According to PBEsol, AlSb (No. 8) (initial space group Cm) has a DOS near EF (about ±0.2 eV) of 0.468 states/eV per atom.
According to r2SCAN+SOC, Hg₂La (No. 191) (-3% biaxial strain in (0001), no Poisson relaxation) has a DOS near EF (about ±0.2 eV) of 0.713 states/eV per atom and a mean Fermi speed of 4.815 10⁵ m/s.
According to vdW-DF-C09, CoNbSe₄ (No. 187) ((0001) biaxial strain, ε = -1%) has a DOS near EF (about ±0.2 eV) of 0.761 states/eV per atom, an elastic strain energy of 2.155 meV atom⁻¹ and a mean biaxial stress (tension positive) of -1.976 GPa.
At the RPBE level, CdS₂Sn (No. 129) shows a DOS near EF (about ±0.2 eV) of 0.210 states/eV per atom.
According to r2SCAN+rVV10, B₈CrMo (No. 12) ((010) biaxial strain, ε = +2%) has a DOS near EF (about ±0.2 eV) of 0.079 states/eV per atom.
According to PBE, CNbTa (No. 10) (+1% biaxial strain in (001), no Poisson relaxation) has a DOS near EF (about ±0.2 eV) of 0.307 states/eV per atom.
According to PBEsol, Sr2RuSnO6 (P4/mmm) has a DOS near EF (about ±0.2 eV) of 0.413 states/eV per atom and a maximum local spin moment of 0.001 μB.
At the r2SCAN level, N₄NbTaZr₂ (No. 187) ((112̄0) biaxial strain, ε = +1.5%) shows a DOS near EF (about ±0.2 eV) of 0.376 states/eV per atom.